Computed values

[r²SCAN] CaNiIn₄ (space group Cmcm) (remark: not checked against measurements): share of the projected density of states at the Fermi level (In p orbitals) = 58 %, share of the projected density of states at the Fermi level (In d orbitals) = 1 %
[r²SCAN] Ca₂Pt₂Cd (space group Immm) (remark: not checked against measurements): share of the projected density of states at the Fermi level (Cd s orbitals) = 7 %, share of the projected density of states at the Fermi level (Cd p orbitals) = 8 %